Calculated properties

* Ac$_{2}$ZnSn intermetallic in Fm-3m, No. 225, -1% biaxial strain in the (001) plane: LDA computed energy band gap 0.00 eV
* TiSi$_{3}$O$_{8}$ in Immm, No. 71: HSE06 computed energy band gap 3.59 eV
* AlB$_{5}$N$_{6}$ in R32, No. 155: PBE+D3 computed energy band gap 3.79 eV
* TaW intermetallic in Imma, No. 74: r2SCAN computed energy band gap 0.00 eV
* magnesium zinc oxide MgZnO$_{2}$ in P-4m2, No. 115: PBEsol computed energy band gap 2.00 eV; vs measured: Mg0.5Zn0.5O (alloy): band gap 4.5 eV (film, metastable solid solution)
* magnesium tin oxide MgSnO$_{2}$ in P4mm, No. 99, at 2 GPa: HSE06 computed energy band gap 1.92 eV
* VNbCN in P4/mmm, -1.2% biaxial strain in the (001) plane: PBEsol computed energy band gap 0.00 eV
* CdGe2I6 in P-3m1, +2% biaxial strain in the (0001) plane: PBE0@PBE computed energy band gap 3.31 eV